Computed values

Formula & Space group & Method & Remark & Result \\
\hline
GaBiO₄ & #65 & r2SCAN & with most of the surface rearranged & elongation of the equilibrium crystal habit 1.15; flatness of the minimum-surface-energy crystal shape 1.248; largest {hkl} Wulff area fraction 74 %; mean surface energy of the equilibrium morphology 0.67 J m⁻²; ΔEf (5 nm particle) -1.282 eV/atom; sphericity of the Wulff shape 0.86 \\
CuNi(CN)4 & Cmcm & r2SCAN+rVV10 & - & elongation of the equilibrium crystal habit 1.07; flatness of the minimum-surface-energy crystal shape 3.85; largest {hkl} Wulff area fraction 66 %; mean surface energy of the equilibrium morphology 0.26 J m⁻²; ΔEf (5 nm particle) 0.426 eV/atom \\
La2BiO2 & I4/mmm & r2SCAN & - & elongation of the equilibrium crystal habit 1.1; flatness of the minimum-surface-energy crystal shape 1; largest {hkl} Wulff area fraction 52 %; mean surface energy of the equilibrium morphology 0.71 J m⁻²; ΔEf (5 nm particle) -2.790 eV/atom; sphericity of the Wulff shape 0.91 \\
Al₂Pt₃La & #191 & r2SCAN & - & elongation of the equilibrium crystal habit 1.03; flatness of the minimum-surface-energy crystal shape 1; largest {hkl} Wulff area fraction 35 %; mean surface energy of the equilibrium morphology 1.452 J m⁻²; ΔEf (5 nm particle) -0.984 eV/atom; sphericity of the Wulff shape 0.95 \\
YNiSi & Pnma & r2SCAN & - & elongation of the equilibrium crystal habit 1.3; flatness of the minimum-surface-energy crystal shape 1.09; largest {hkl} Wulff area fraction 46.8 %; mean surface energy of the equilibrium morphology 1.35 J m⁻²; ΔEf (5 nm particle) -0.641 eV/atom; sphericity of the Wulff shape 0.91 \\
Ti₄C₃N & #221 & r2SCAN & - & elongation of the equilibrium crystal habit 1; flatness of the minimum-surface-energy crystal shape 1; mean surface energy of the equilibrium morphology 1.669 J m⁻²; ΔEf (5 nm particle) -1.102 eV/atom \\
In₂Sc₆N & #225 & r2SCAN+rVV10 & - & elongation of the equilibrium crystal habit 1; flatness of the minimum-surface-energy crystal shape 1; mean surface energy of the equilibrium morphology 1.371 J m⁻²; ΔEf (5 nm particle) -0.630 eV/atom; sphericity of the Wulff shape 0.92 \\
Sr2Au3Hg & Cm & r2SCAN+rVV10 & - & elongation of the equilibrium crystal habit 1.01; flatness of the minimum-surface-energy crystal shape 1.213; mean surface energy of the equilibrium morphology 0.80 J m⁻²; ΔEf (5 nm particle) -0.547 eV/atom; sphericity of the Wulff shape 0.93 \\
La2NiO4 & P42/ncm & r2SCAN & - & elongation of the equilibrium crystal habit 1.06; flatness of the minimum-surface-energy crystal shape 1; largest {hkl} Wulff area fraction 42 %; mean surface energy of the equilibrium morphology 1.082 J m⁻²; ΔEf (5 nm particle) -2.853 eV/atom; sphericity of the Wulff shape 0.94 \\
Ruddlesden–Popper Sr3Ti2O7 & I4/mmm & r2SCAN & - & elongation of the equilibrium crystal habit 1; flatness of the minimum-surface-energy crystal shape 1.325; largest {hkl} Wulff area fraction 40 %; mean surface energy of the equilibrium morphology 0.97 J m⁻²; ΔEf (5 nm particle) -3.288 eV/atom; sphericity of the Wulff shape 0.88 \\
Zr₄HfN₄ & #87 & r2SCAN & - & elongation of the equilibrium crystal habit 1; flatness of the minimum-surface-energy crystal shape 1.09; largest {hkl} Wulff area fraction 61 %; mean surface energy of the equilibrium morphology 1.677 J m⁻²; ΔEf (5 nm particle) -1.540 eV/atom; sphericity of the Wulff shape 0.83 \\
HgMg₃Se₄ & #215 & r2SCAN+rVV10 & - & elongation of the equilibrium crystal habit 1; flatness of the minimum-surface-energy crystal shape 1; mean surface energy of the equilibrium morphology 0.556 J m⁻²; ΔEf (5 nm particle) -1.017 eV/atom; sphericity of the Wulff shape 0.93 \\
USrBa₂O₆ & #14 & r2SCAN+rVV10 & - & elongation of the equilibrium crystal habit 1.03; flatness of the minimum-surface-energy crystal shape 1.026; largest {hkl} Wulff area fraction 29 %; mean surface energy of the equilibrium morphology 1.08 J m⁻²; ΔEf (5 nm particle) -3.246 eV/atom; sphericity of the Wulff shape 0.95 \\
Hf2GaSb3 & P-4m2 & r2SCAN & - & elongation of the equilibrium crystal habit 1; flatness of the minimum-surface-energy crystal shape 1.203; largest {hkl} Wulff area fraction 24 %; mean surface energy of the equilibrium morphology 1.02 J m⁻²; ΔEf (5 nm particle) -0.333 eV/atom; sphericity of the Wulff shape 0.95 \\
Co₂Fe₈Ge & #12 & r2SCAN & - & elongation of the equilibrium crystal habit 1.08; flatness of the minimum-surface-energy crystal shape 1.02; mean surface energy of the equilibrium morphology 2.215 J m⁻²; ΔEf (5 nm particle) 0.137 eV/atom; sphericity of the Wulff shape 0.95 \\
CoSbSe & #10 & r2SCAN+rVV10 & with most of the surface rearranged & elongation of the equilibrium crystal habit 1.04; flatness of the minimum-surface-energy crystal shape 1.248; largest {hkl} Wulff area fraction 27 %; mean surface energy of the equilibrium morphology 0.89 J m⁻²; ΔEf (5 nm particle) -0.067 eV/atom; sphericity of the Wulff shape 0.91 \\